DFT results

Calculations on an ultrathin sheet of moly disulfide (uniaxially strained in-plane by -0.8%, normal to a shortest lattice vector) with DFT-LDA yield an ionization potential of 6.1 eV. Calculations on an ultrathin sheet of BiSb$_{5}$Te$_{9}$ (uniaxially strained in-plane by -1%, normal to a shortest lattice vector) with HSE06@PBE yield an ionization potential of 5.2 eV. Calculations on an ultrathin sheet of Ge$_{2}$CO$_{2}$ (ε$_{biax}$ = +3% in plane) with PBE0@PBE yield an ionization potential of 8.8 eV. With DFT (PBEsol), we obtain for an ultrathin sheet of GeBiSbS$_{4}$ (remark: doubtful) an ionization potential of 6.0 eV.